Q: What does DFT (PBE) give for AgAlSSe (space group Cc) (-1.5% biaxial strain in the (010) plane)?
A: The a-axis length is 8.192 angstrom, the cell length b is 8.449 angstrom, the unit cell dimension c is 6.650 angstrom, the ρ is 4.441 g/cm3, the mean nearest-neighbor separation is 2.372 angstrom and the shortest bond length from Ag to its first coordination sphere is 2.539 angstrom.